Simulation summary

compound & system & functional & Si–N interatomic distance for the new bond in the product structure [angstrom] \\
\hline
β-Si$_3$N$_4$(0001) (NH$_2$: 6.0/nm², NH: 6.0/nm²) & reaction N-H* + SiMe3(NHSiMe3) → N-SiMe2(NHSiMe3)* + CH4 (first ligand exchange), simulation cell of area 1.50 nm² & r2SCAN+rVV10 & 1.72 \\